DFT results

The (001) surface of PdPS (space group P213) (8.7 Å film) was studied in PET-OMat-S (machine-learned potential), where its specific surface energy equals 0.4 J m-2.
AgCd2AlO4 (silver cadmium aluminum oxide) (space group I-42m, No. 121) was studied in HISS+SOC, where its theoretical largest gap near EF equals 2.195 eV and its theoretical HOMO-LUMO gap equals 2.195 eV.
Within r²SCAN+D3(BJ)-ATM+SOC, the (11-20) facet of intermetallic TiNbMo (space group P3m1, No. 156) (4.5 Å thick film) (remark: doubtful: it includes the strain energy of another functional's geometry) is found to have a specific surface energy of 2.6 J m-2.
In2B2As3Sb (space group Cm, No. 8) was studied in MACE-MPA-0 (machine-learned potential) (remark: doubtful: it relaxed to a cell whose proportions differ from the given one's by over 8%), where its lowest zone-center optical phonon frequency (negative if imaginary) equals 36.81 1/cm.
Within EV93, the (001) facet of intermetallic PdIn4 (space group P4/nbm, No. 125) (11.6 Å thick film) is found to have a theoretical band gap of 0.0 eV.
The (100) facet of CaAu2Si2 (calcium gold silicide) (space group I4/mmm, No. 139) (8.6 Å thick film) was studied in HSE, where its mean density of states in a window of roughly ±0.2 eV centred on EF equals 0.267 states/eV per atom.
Y_Ru in layered perovskite SRO214 (space group I4/mmm, No. 139) (1 out of 5) was studied in SevenNet-l3i5 (machine-learned potential), where its substitution energy E_sub equals -5.6 eV.
Mo_In in chalcopyrite silver indium diselenide (space group I-42d, No. 122) (1 out of 8) was studied in SevenNet-l3i5 (machine-learned potential), where its substitution energy E_sub equals 1.9 eV.
Within r²SCAN, Au_Pd in ZrPdAs (zirconium palladium arsenide) (space group P6_3/mmc, No. 194) (1 out of 12) is found to have a theoretical HOMO-LUMO gap of 0.000 eV.
Ta2WO6 (space group P42/mnm) was studied in PET-OMat-S (machine-learned potential) (remark: doubtful: it relaxed to a cell whose proportions differ from the given one's by over 8%), where its lowest zone-center optical phonon frequency (negative if imaginary) equals 68.59 1/cm.
Within HSE, the (010) surface of Cu2SiSeTe2 (space group Cmc21) (10.5 Å film) is found to have an IP of 5.3 eV.
In_Bi (11-fold site) in a sheet of intermetallic CuBi (1 out of 16) was studied in GGA-PBEsol (remark: doubtful), where its electron work function equals 3.8 eV.
Ba3As2S8 (space group P-3m1) was studied in r²SCAN, where its formation energy from the elements equals -1.3 eV atom⁻¹.
Within r²SCAN, the (110) facet of Fe2GeSi (space group P4/mmm, No. 123) (3.9 Å thick film) is found to have a total magnetic moment per atom of 1.2 μB per atom.
Within HSEsol, AlBa3Sb2SO8 (space group P-1, No. 2) (small pair separation) is found to have a mean density of states in a window of roughly ±0.4 eV centred on EF of 0.080 states/eV per atom.
Within LAK, In substituting for Ti in AlB2-type TiB2 (space group P6/mmm) (1 in 8) (remark: doubtful: it includes the strain energy of another functional's geometry) is found to have a substitution energy E_sub of 6.7 eV.
Within GGA-PBEsol, Tl_Rb (site 2 of 2) in CsRb4I5 (cesium rubidium iodide) (space group R-3m, No. 166) (1 out of 12) is found to have a substitution energy E_sub of 1.9 eV.
Within r²SCAN, the (010) facet of VRuO3 (vanadium ruthenium oxide) (space group P-1, No. 2) (16.9 Å thick film) (remark: doubtful) is found to have a theoretical band gap of 0.0 eV.
intermetallic Ir2Ni3Pt9Ag2 (space group I4/mmm, No. 139) was studied in GGA-PBEsol, where its average volume per atom equals 14 Å3/atom.
The (010) surface of K2AgVS4 (space group Fddd) (16.1 Å film) was studied in r²SCAN, where its theoretical lowest direct bandgap equals 1.003 eV.
Se substituting for P in SrYPt2P2 (space group P-3m1) (1 in 8) was studied in BEEF-vdW, where its mean density of states in a window of roughly ±0.4 eV centred on EF equals 0.289 states/eV per atom.
Neutral Sr_i in intermetallic Sr2Mg5In3 (space group P-4m2, No. 115) (30-atom supercell, referenced to the pure elements) was studied in PET-OMat-S (machine-learned potential), where its ΔEf equals 0.1 eV.
Within PBEsol+DMFT, TlMnAsI6 (space group P312) is found to have a largest screened d-shell local moment in the paramagnetic phase of 4.842 Bohr magnetons and a max. instantaneous d moment of 4.858 Bohr magnetons.
Within r²SCAN, the (010) facet of CaH2F4 (space group Fddd, No. 70) (5.0 Å thick film) is found to have an electron affinity χ of 1.2 eV.
Within r²SCAN, Sn_Al in intermetallic Pd2Au2Al (space group I4/mmm, No. 139) (1 out of 5) is found to have a substitution energy E_sub of 1.6 eV.
Within HSEsol, a (100) slab of YNi2Sb2 (yttrium nickel antimonide) (thickness: approx. 9 Å, indexing: ordered cell, substitution: Fe for outermost Ni) (remark: doubtful) is found to have an electron work function of 4.3 eV.
Sb substituting for Zn in Sr2ZnO2I2 (space group C2/m) (1 in 6) was studied in r²SCAN+D3(BJ)-ATM, where its M_tot per cell equals 1 Bohr magnetons and its maximum site-projected spin moment equals 0.159 Bohr magnetons.
Neutral Se_W (next to 6 S) in VW3S6Se2 (space group Imm2, No. 44) (24-atom supercell, referenced to the pure elements) was studied in PET-OMAD-S (machine-learned potential) (remark: doubtful: it includes the strain energy of another functional's geometry), where its ΔEf equals 5.0 eV.
Within DFT-LDA, BaRh2Ge2 (barium rhodium germanide) (space group I4/mmm, No. 139) is found to have a mean density of states in a window of roughly ±0.2 eV centred on EF of 0.281 states/eV per atom.
Fe_Cu (site 1 of 6) in intermetallic Co2NiCu3 (space group P3m1, No. 156) (doped with 5.56% iron) was studied in r²SCAN, where its mean density of states in a window of roughly ±0.4 eV centred on EF equals 0.702 states/eV per atom, its spin polarization near EF equals -56.24 %, its M_tot per cell equals 28.23 Bohr magnetons and its maximum site-projected spin moment equals 3.055 Bohr magnetons.
Within GGA-PBEsol, the (101) facet of Sc2FeAl4Ge2 (scandium iron aluminum germanide) (space group I4/mmm, No. 139) (7.8 Å thick film) is found to have a mean density of states in a window of roughly ±0.2 eV centred on EF of 0.619 states/eV per atom.
Ba2TiRuO6 (barium titanium ruthenium oxide) (space group Fm-3m, No. 225) was studied in GGA-PBEsol, where its bulk elastic modulus equals 185 GPa.